1. Zn2AlO2N (space group Imm2, #44): HSE06 theoretical energy band gap 1.79 eV
2. HoSbTe3 (space group R3m): r²SCAN+D4 energy cost of exfoliation per unit area (ΔE_exf) 19.6 meV/Å^2